Simulation summary

When the P_i defect in Li4SrP2 (space group R-3m) is calculated with r²SCAN with HSE06 band edges (remark: further charges may be stable), the unpaired electrons (charge +3) is 0.00, the unpaired electrons (charge +2) is 1, the unpaired electrons (charge 0) is 1 and the unpaired electrons (charge -1) is 0.00.
We ran HSE06 hybrid DFT on a (11-1)-oriented TmTaO4 surface (space group P2/c) (top layer O, then 2 O, from the bulk band edges) (remark: 4f levels left out) and found that its ionization potential is 8.40 eV.
When the Hf_In-v_In complex in bixbyite In2O3 is calculated with HSE06 hybrid DFT (remark: the host may rearrange around Hf_In–v_In(+1)), the binding energy (positive if they attract) (Fermi level at mid-gap) is 0.53 eV.
We ran HSE06 hybrid DFT on a (01-11)-oriented BaCa2MgSi2O8 surface (space group P-3) (top layer a half layer of BaCa2, then O, from the bulk band edges) and found that its ionization potential is 5.14 eV.
We ran HSE06 hybrid DFT on Zn vacancy in Sr2ZnO3 (space group Pnma) (remark: further charges may be stable) and found that its transition level above valence band (+2/0) is 0.64 eV, its transition level below conduction band (+2/0) is 3.65 eV, its transition level above valence band (0/-2) is 1.10 eV and its transition level below conduction band (0/-2) is 3.20 eV.
We ran r2SCAN meta-GGA on a (20-1)-oriented Y2Mn2B2C surface (space group C2/m) (top layer a half layer of C, then Y) and found that its tensile surface stress averaged over directions is 1.4 N/m.
When the Mg_Sc defect in Sc3GaO6 (space group R-3) is calculated with r²SCAN with HSE06 band edges (remark: further charges may be stable), the transition level above valence band (0/-1) is 1.07 eV and the transition level below conduction band (0/-1) is 5.19 eV.
We ran r2SCAN meta-GGA on a (101)-oriented TbCr4Al8 surface (space group I4/mmm) (top layer a half layer of Al, then Al and Cr2Al2) and found that its work function is 4.37 eV.